Calculated properties

FePO4 in P-1, neutral missing iron atom (VFe), simulation box of 36 atoms / HSE12 (remark: doubtful) / calculated widest gap near the Fermi level: 1.227 eV / calculated gap between filled and empty levels: 1.227 eV / net spin moment of the cell: 6 μB / largest spin moment on one atom: 4.144 μB
Cd5ZnTe6 in P31m / bond-order (force field) / volume: 32.9 Å³/atom
CdNb2O6 in Amm2 / HSE06 / formation energy: -2.36 eV/atom
(100)-oriented YScGa surface in P4/nmm, film thickness 8.5 Å / r2SCAN / mean distance to the nearest neighbour: 2.848 Å / distance between the film's outermost nuclei: 6.505 Å / shortest distance between two atoms: 2.727 Å
Co4Ni2Al9 in R3 / PET-OMat-S (machine-learned potential) / shear modulus (Hill average): 76.18 GPa / Young's modulus (Hill average): 192.2 GPa / highest zone-centre vibration of the computed cell: 393.1 cm⁻¹ / energy of mixing from Co2Al3 and Ni2Al3 in the P-3m1 structure: -3.864 meV/atom / Poisson's ratio (Hill average): 0.262 / longitudinal speed of sound in a polycrystal: 7.002 km/s
(001)-oriented Rb2CoF4 surface in I4/mmm, film thickness 6.8 Å / PBEsol / net magnetic moment: 0.43 μB/atom
Pt2Cu, (0001) slab, thickness of about 13 Å, with substitution of the outermost Pt by Ni / HSE12 (remark: doubtful) / work function: 3.85 eV
Cd2Zn3Te5 in R3m, neutral zinc on the tellurium site (ZnTe) (site 4 of 5), 40-atom supercell, referenced to the pure elements / r2SCAN+D3(BJ)-ATM+SOC (remark: doubtful: it includes the strain energy of another functional's geometry) / formation energy: 3.63 eV
SrHg3 in P6_3/mmc / TM / density of states within about 0.4 eV of the Fermi level: 0.497 states/eV per atom
RhPtGa4 in P4/mmm, aluminum atom occupying a gallium lattice site (AlGa), 1 out of 16 / PBEsol / lattice constant a: 4.135 Å / lattice constant c: 5.927 Å / mean distance from the doped site to its 10 nearest neighbours: 2.770 Å / change in volume per atom: -0.066 %
Hf3NbCN2 in Imm2, (010) surface, 11.3 Å film / PBEsol / work function: 3.24 eV
Ti6InBi in Amm2, neutral Bi vacancy, 32-atom cell / mBEEF (remark: doubtful: the average over energy may be far from the value at the Fermi level itself, and can even change the other way) / density of states within about 0.4 eV of the Fermi level: 1.278 states/eV per atom